Computed values

Q: What does r2SCAN give for Ba$_2$CaOSi (C2/m, #12)?
A: The mean Ca–neighbor distance (2 nearest neighbors) is 2.504 Å.